RPBE gives BiMg16Si7O31F (R3m) (compare: mixture) an electronic band gap from the Hammer–Hansen–Nørskov (RPBE) functional of 3.97 eV.